| crystal | space group | system | functional | CBM depth below vacuum [eV] |
|---|---|---|---|---|
| BaMgAsF(100) surface | P4/nmm | 8.7 Å slab | PBEsol | 2.44 |